{"formula": "InAlSiO4", "sg": "Pna21, #33", "xc": "r²SCAN with independent particles and HSE06's gap, at 589 nm", "birefringence Δn at 589 nm for a photon energy below the direct gap": 0.290, "refractive index at 589 nm (for photon energies below the direct gap)": 2.01}
{"formula": "NaCa4Ta3S12", "sg": "I-42d, #122", "xc": "r²SCAN with independent particles and HSE06's gap, at 589 nm", "birefringence Δn at 589 nm for a photon energy below the direct gap": 0.074, "refractive index at 589 nm (for photon energies below the direct gap)": 2.37}